4H-SiC, Mg_{Si}-B_{Si} associate, 4H polytype, charge +1, spin 1, on the quasi-cubic site of Si and the quasi-cubic site of Si, about C1 symmetry, nucleus: Si with 4 C at 1.87 to 1.90 Å, 1.87 Å from the atom with the most spin
functional: r²SCAN on HSE06 geometries
remark: the isotropic part lacks core polarization
isotropic ²⁹Si hyperfine coupling a: 10.7 MHz
axial ²⁹Si hyperfine coupling b (A∥ = a + 2b): -0.63 MHz

diamond cubic Si (Fd-3m), In on Si's site next to Pt on Si's site, charge 0, spin 1/2, about Cs symmetry, nucleus: Si with 1 Pt at 2.32 Å and 3 Si at 2.34 to 2.39 Å, 4.02 Å from the atom with the most spin, mean of 2 alike
functional: DD-PBE0 on HSE06 geometries
remark: the isotropic part lacks core polarization
isotropic ²⁹Si hyperfine coupling a: -16.6 MHz
axial ²⁹Si hyperfine coupling b (A∥ = a + 2b): -6.09 MHz

zinc-blende SiGe (F4̄3m), Cd_{Si}, an ordered alloy, charge -1, spin 1/2, about Cs symmetry, nucleus: Si with 4 Ge at 2.38 to 2.41 Å, 6.24 Å from the atom with the most spin
functional: DD-PBE0 on HSE06 geometries
remark: sensitive to the k-mesh; the isotropic part lacks core polarization
isotropic ²⁹Si hyperfine coupling a: -6.41 MHz
axial ²⁹Si hyperfine coupling b (A∥ = a + 2b): -3.00 MHz

β-Si₃N₄ (P6₃/m), Tc_{Si}, charge 0, spin 1/2, about Cs symmetry, nucleus: Si with 4 N at 1.70 to 1.74 Å, 3.01 Å from the atom with the most spin, mean of 2 alike
functional: HSE06
remark: the isotropic part lacks core polarization
isotropic ²⁹Si hyperfine coupling a: 3.40 MHz
axial ²⁹Si hyperfine coupling b (A∥ = a + 2b): -0.53 MHz